Simulation summary

Task: estimate the PBEsol result for a (100)-oriented surface of tetragonal SrZn2P2 (space group I4/mmm, No. 139) (11.7 Å film).
Answer: E_vac − E_CBM 3.58 eV

Q: What does HSE06 give for a (100)-oriented surface of orthorhombic Sr3AsBi (space group Pmmn, No. 59) (4.8 Å film)?
A: The E_vac − E_CBM is 2.64 eV.

Q: What does r²SCAN give for a (001)-oriented surface of triclinic Cd2CuP2O8 (space group P-1, No. 2) (6.5 Å film)?
A: The E_vac − E_CBM is 5.11 eV.

Task: estimate the N12-SX result for a (11-20)-oriented surface of hexagonal YAlCO (space group P63mc, No. 186) (6.9 Å film).
Answer: E_vac − E_CBM 1.40 eV